First-principles data

Task: estimate the HSE06 ΔSCF on r²SCAN geometries result for an O atom (neighbours Ga at 1.80 Å (which has 4 O), Ga at 1.91 Å (5 O), In at 2.18 Å (5 O); 1.93 Å from the defect) at an O vacancy (charge +2; the missing O was bonded to 1 In, 2 Ga and 1 Zn; nearest metals Ga at 2.1 Å, In at 2.2 Å, Ga at 2.3 Å, Zn at 2.4 Å and Ga at 3.6 Å) in amorphous InGaZnO₄ cooled from the melt at 270 K/ps (remark: not checked against measurements; a learned potential made the glass; without the cell's charged background, about 0.2 eV higher per unit of positive charge).
Answer: core-electron binding energy shift ΔCEBE of O 1s from the O mean in the defect-free film 1.06 eV